Computed values

When a Ga dangling bond (backed by two As and one O) with Si in place of the Ga near the interface of Al2O3 on cation-terminated In0.5Ga0.5As(001) (0.4 Å into the In0.5Ga0.5As from interface 1, its upper cation-terminated (001) face against Al2O3) is calculated with HISS (remark: one site in one model; one charge is only metastable; a nearby site is lower; a lower state of another sort isn't counted; the same calculation in HSE06 missed its lab check), the transition level above valence band of In0.5Ga0.5As (0/-2) is 1.73 eV.